## amorphous InGaZnO4 with a low mass density of 4.75 g cm⁻³, O atom (bonded to 1 In, 1 Ga and 1 Zn; 2.98 Å from the defect) at an O vacancy holding one H (charge +1; as H on metal; the missing O was bonded to 1 In and 3 Zn; nearest metals Zn at 1.9 Å, In at 1.9 Å, Zn at 2.0 Å, Zn at 3.1 Å and Zn at 3.2 Å)
r2SCAN results
remark: such values missed their lab check; a learned potential made the glass
¹⁷O quadrupole coupling C_Q (eQV_zz/h): 4.56 MHz
EFG asymmetry parameter η: 0.68